PBE+D3(BJ) run on MoAsI in R3m, -1% uniaxial deformation along [1-100] finished: volume = 21 Å³ per atom